DFT results

formula  symmetry  method  result
ScPS2Se2  P1  PET-OMat-S (machine-learned potential)  lowest optical phonon at the zone centre (negative if imaginary) 44.50 cm⁻¹
CdHfN2  P3m1  r2SCAN+D3(BJ)-ATM  lowest optical phonon at the zone centre (negative if imaginary) 64.49 cm⁻¹; mean electronic relative permittivity 8.153; long-wavelength refractive index (mean over directions) 2.855